Computed values

CaCu2Si (Pnma), (110) surface by r2SCAN (remark: on (110), O next to Ca, H to Cu) => r2SCAN E<sub>act</sub> for H<sub>2</sub>O_ads dissociation 0.50 eV, r2SCAN transition-state energy for H<sub>2</sub>O dissociation -0.474 eV
β-W, (100) surface by r2SCAN (remark: on (100)) => r2SCAN E<sub>act</sub> for H<sub>2</sub>O_ads dissociation 0.29 eV, E<sub>ads</sub>(dissociated H<sub>2</sub>O, adjacent fragments, r2SCAN) -2.61 eV, r2SCAN transition-state energy for H<sub>2</sub>O dissociation -0.718 eV